Calculated properties

Formula  System  Theory  Remark  Energy of the +1/0 transition level relative to the valence-band edge of Si₀.₇₅Ge₀.₂₅ [eV]
SiO2 on Si0.75Ge0.25(001) strained to Si  Si dangling bond (backed by two Si and one Ge, a model of the Pb1 centre) with added O near the interface, 1.0 Å into the Si0.75Ge0.25 from interface 1  HSE06  one site in one model; one charge is only metastable; a lower structure may be missing; the passivant also bonds to other atoms; its rebonding leaves an atom further out short of a bond; its depth differs with its charge; this method missed its lab check  -0.02